Simulation summary

Within WC, the (010) surface of Mg8Au3Bi2 (Cmmm, no. 65) (slab thickness = 14.6 Å) is found to have a D(E) averaged from about 0.2 eV below to about 0.2 eV above EF of 0.357 states/eV per atom.
ScHf2Pt2 (P4/mbm, no. 127) was studied in HSE06, where its D(E) averaged from about 0.4 eV below to about 0.4 eV above EF equals 0.685 states/eV per atom.
An atomically thin sheet of BiSbS2I2 (Pmn21, no. 31) (1L) was studied in r2SCAN+D3(BJ) (remark: doubtful: the k-points may have missed a band edge, or a crossing of bands), where its valence band maximum below the vacuum level equals 5.91 eV.
In2GaAl2Sb5 (I-4m2, no. 119) was studied in PET-OMAD-S+D3(BJ) (machine-learned potential), where its bulk modulus equals 51 GPa.
Within MACE-MPA-0 (machine-learned potential), Ta6PdPt (Pm-3, no. 200) is found to have a G_Hill of 89.30 GPa, an E_VRH of 240.2 GPa, an ω_max(Γ) of the simulation cell of 137.3 cm-1, an E_mix (ref. Ta3Pt and Ta3Pd, both Pm-3n) of -4.105 meV/atom, a ν_VRH of 0.345 and a speed of sound (longitudinal, polycrystalline) of 4.726 km s⁻¹.
Within PBEsol+DMFT, a neutral missing S atom (next to 2 Mo and 1 V) in V2ReMoS8 (Pmm2, no. 25) (periodic cell with 24 atoms) is found to have a maximum dynamically screened moment of a d shell in the paramagnetic state of 0.432 μ_B and a maximum instantaneous local moment of a d shell of 1.843 μ_B.
Within r2SCAN, neutral O at an interstitial site in SrRu2SiP (I4mm, no. 107) (25-atom host supercell, chemical potentials taken from the elemental phases) is found to have a ΔEf of -3.55 eV.
The (100) surface of RhCuSe4 (P2/m, no. 10) (slab thickness = 4.8 Å) was studied in r2SCAN, where its D(E) averaged from about 0.2 eV below to about 0.2 eV above EF equals 0.741 states/eV per atom.
Within OFR2, SrAg4Ge2 (P2/m) is found to have a D(E) averaged from about 0.4 eV below to about 0.4 eV above EF of 0.332 states/eV per atom.
Within SCAN+rVV10, Ni-site Mn in WNiAl2 (Fm-3m, no. 225) (12.5% Mn-doped) (remark: doubtful) is found to have a net spin magnetization integrated over the cell of 3.757 μ_B.
Ag substituting for Rh (5-fold site) in La2MnRh3Sb4 (C222) (1 in 9) was studied in PBEsol, where its D(E) averaged from about 0.4 eV below to about 0.4 eV above EF equals 0.561 states/eV per atom, its spin polarization near EF equals -7.37 %, its net spin magnetization integrated over the cell equals 10.75 μ_B and its largest on-site spin moment equals 3.437 μ_B.
Within r2SCAN+D3(BJ), Cl substituting for Se (site 1 of 4) in TaWS2Se2 (Pm) (1 in 8) is found to have a lattice parameter along the a axis of 5.717 Å, a b lattice parameter of 3.301 Å, a c-axis length of 12.42 Å, an average of the 3 shortest interatomic distances from the doping site of 2.481 Å and a relative variation of the volume per atom of -2.410 %.
Within r2SCAN+SOC, neutral antisite As on the Au sublattice in Ti4AuC2As (P-6m2, no. 187) (periodic cell with 32 atoms) is found to have a D(E) averaged from about 0.4 eV below to about 0.4 eV above EF of 0.595 states/eV per atom.
Nb2WCN2 (P-6m2, no. 187) was studied in PET-MAD-S 1.6 (machine-learned potential), where its bulk modulus equals 273 GPa.
The (0001) surface of hexagonal lanthanum tribromide (slab thickness = 6.7 Å) was studied in HSE06, where its surface energy σ equals 0.31 J/m².
Within r2SCAN, neutral N at an interstitial site in Ti2WGe2 (P4/mbm, no. 127) (30-atom host supercell, chemical potentials taken from the elemental phases) is found to have a ΔEf of -0.76 eV.
The (10-10) surface of RbK2I3 (P-3m1, no. 164) (slab thickness = 13.1 Å) was studied in HSE03 (remark: doubtful: it includes the strain energy of another functional's geometry), where its surface energy σ equals 0.26 J/m².
A neutral missing Au atom in Sr2AuGe3 (Fmmm, no. 69) (periodic cell with 24 atoms) was studied in PBEsol, where its D(E) averaged from about 0.4 eV below to about 0.4 eV above EF equals 0.311 states/eV per atom.
Within HISS, the (11-20) surface of Sc3HfC2S2 (P3m1) (8.5 Å film) is found to have a work function Φ of 3.04 eV.
Within optPBE-vdW, neutral antisite Cu on the Mg sublattice (13-fold site) in Mg4IrCu (P4/mmm, no. 123) (24-atom host supercell, chemical potentials taken from the elemental phases) is found to have a ΔEf of 0.75 eV.
Within HSE06, the (10-11) surface of V2Ru (P-3m1, no. 164) (slab thickness = 10.7 Å) is found to have a theoretical band-gap energy of 0.00 eV.
The (010) surface of VPd11 (Cmmm) (11.6 Å film) was studied in HSE06, where its work function Φ equals 4.93 eV.
Within HSE06, Rh2Ag2Cu10TaAl (Fmm2) (remark: doubtful: it includes the strain energy of another functional's geometry) is found to have a formation energy of 0.11 eV atom⁻¹.
Within r2SCAN, a neutral missing N atom (site 6 of 8) in Ge3Si3N8 (P3, no. 143) (28-atom host supercell, chemical potentials taken from the elemental phases) is found to have a ΔEf of 6.41 eV.